First-principles data

With LDA, we obtain for polar o-Hf0.5Zr0.5O2 with 6.25% of the cations replaced by Ga and 1.56% of the O sites left vacant as compensation (in-plane cell vectors of the polar phase's (111) plane scaled by +1% biaxial strain, own orientation of lowest energy, one special quasi-random Hf15Zr15Ga2O63 cell) (remark: not checked against measurements) an energy relative to the polar Pca21 film of 0.0 meV per formula unit.